First-principles data

[MACE-MPA-0 (machine-learned potential)] ordered Ta0.5Nb0.5C (P-3m1, no. 164): elastic stiffness c44 = 145.1 GPa, Poisson's ratio (Voigt–Reuss–Hill average) = 0.302, isotropic aggregate VP = 7.065 km/s, transverse acoustic velocity vT in polycrystalline form = 3.760 km/s, θD^el = 549.7 K
[GGA-PBEsol] zinc selenide ZnSe, (110) plane strained biaxially by +2%: isotropic aggregate VP = 4.297 km/s, transverse acoustic velocity vT in polycrystalline form = 2.334 km/s, θD^el = 273.1 K [lab value: unstrained ZnSe (F-43m): longitudinal speed of sound 4.27 km/s (298 K), transverse speed of sound 2.46 km/s, Debye temperature 271 K (calorimetric, extrapolated to 0 K)]
[r²SCAN] Al3NP2 (P3m1, no. 156), (11-20) plane strained biaxially by +1.6%: theoretical E_gap = 0.31 eV
[r²SCAN] intermetallic TaWTiRu (F-43m, no. 216), lattice parameters set to TaWMoRu values: DOS near EF (about ±0.2 eV) = 0.538 states/eV per atom, average vF = 4.707 10⁵ m/s, G_Hill = 75.65 GPa, VRH Young's modulus = 205.0 GPa, elastic stiffness c11 = 367.0 GPa, elastic stiffness c12 = 170.4 GPa